Calculated properties

| crystal | symmetry | system | lab value | theory | remark | VBM depth below vacuum [eV] |
|---|---|---|---|---|---|---|
| Ga3PAs2 | #156 | (11-20) face, film thickness 3.9 Å | - | PBE0@PBE | - | 6.08 |
| Sn2SSe | #31 | (100) face, film thickness 4.1 Å | - | RPBE | - | 4.74 |
| SnSSe | P3m1 | sheet, 5 layers | - | LDA | doubtful | 6.32 |
| rhombohedral dibismuth triselenide | - | 2D form, 2 layers thick | - | PBE+D3 | - | 5.71 |
| ditantalum pentoxide | #59 | (100) face, film thickness 7.7 Å | - | GGA-PBEsol | - | 6.47 |
| TiGeO4 | P-421m | (001) surface, 5.9 Å film | - | r²SCAN | - | 8.31 |
| GeSiO4 | #109 | (110) face, film thickness 6.5 Å | - | GGA-PBEsol | - | 8.49 |
| monoclinic InGaO3 | C2/m | (100) surface, 12.7 Å film | - | GGA-PBEsol | - | 6.74 |
| CrF2 | P21/c | (010) surface, 6.9 Å film | - | PBE+U | - | 5.43 |
| platinum disulphide | #164 | 2D form, 3 layers thick | - | GGA-PBEsol | - | 5.50 |
| wurtzite aluminium nitride | - | (10-10) face, film thickness 10.8 Å | AlN (P63mc): ionisation energy = 9.5 eV (air-exposed epitaxial film, unchanged after sputter and anneal, synchrotron ARUPS) | HSE06@PBE | - | 6.54 |
| Zn5S4Te | #119 | (100) face, film thickness 7.8 Å | - | optB86b-vdW | - | 5.19 |